Within DFT (PBEsol), the (110) surface of tetragonal BeTe2Zn [#122] (film thickness 6.2 Å) is found to have a conduction band minimum below the vacuum level of 4.0 eV.

Neutral V_Sc in hexagonal AsSc2Te [#194] (32 atoms per supercell, pure elements as reference) was studied in PET-MAD-S 1.6 (machine-learned potential), where its defect formation enthalpy ΔHf equals 2.2 eV.

The (010) surface of monoclinic La6NS2Se3 [#12] (film thickness 12.3 Å) was studied in DFT (PBEsol), where its vacuum work function equals 2.7 eV.

monoclinic Fe5Ni [#12] was studied in MACE-MPA-0 (machine-learned potential) (remark: not the ground state), where its incompressibility equals 107 GPa.

Within MACE-MPA-0 (machine-learned potential), triclinic La4OPdSSe [#2] is found to have a vt (polycrystal) of 2.043 km/s and a Debye temperature ΘD from the average sound velocity of 234.2 K.

Within hybrid DFT (HSE06), the (010) surface of orthorhombic Ag5Cu [#38] (film thickness 8.4 Å) is found to have a density of states within about 0.2 eV of the Fermi energy of 0.253 states/eV per atom.

In_Sn (next to 1 Ge and 3 Sn) in monoclinic Ge2Sn [#8] (1 out of 12) was studied in DFT (r2SCAN), where its a equals 15.82 angstrom, its unit-cell parameter b equals 4.151 angstrom, its lattice parameter c equals 10.11 angstrom, its average distance from the impurity site to the 4 nearest atoms equals 2.709 angstrom and its per-atom volume change ΔV/V0 equals -0.320 %.

Within DFT (PBEsol), hexagonal B2Yb [#191] (remark: doubtful: the average over energy may be far from the value at the Fermi level itself, and can even change the other way) is found to have a density of states within about 0.4 eV of the Fermi energy of 2.867 states/eV per atom.